Calculated properties

hydroxylated wurtzite ZnO(0001), with 5.6 bridging OH per nm², surface Zn atom (bonded to 4 O; 1.2 Å below the adsorbate-free surface's top heavy atom; one of 3 alike) beside reacted AlMe2Cl (split into C2H6Al (on O) and Cl (on Zn)), coverage 0.92 per nm² by r2SCAN on r2SCAN+rVV10 geometries (remark: the slab has an unscreened polarization field; other products may be lower) => Bader charge on Zn in the ground state 1.31 e, final-state Bader charge of Zn, including the core-hole charge 1.87 e, range of initial-state Zn 2p3/2 core-level shifts among like atoms (max − min) 0.26 eV
Zn on Ti's site in amorphous Ti42C17N41, mean over sites by r²SCAN (remark: a learned potential made the glass) => QB(Zn) 1.02 e, volume assigned to zinc by Bader partitioning of the charge density 10.2 Å³, magnetic moment of Zn 0.0 μ_B, distance from Zn to its nearest neighbor 1.98 Å